First-principles data

* Zn2CdHg4STe6 [Cm]: HSEsol (remark: doubtful: it includes the strain energy of another functional's geometry) energy of mixing ΔE_mix (reference states: Cd3Hg4STe6 and Zn3Hg4STe6, both in space group Cm) 5.353 meV per atom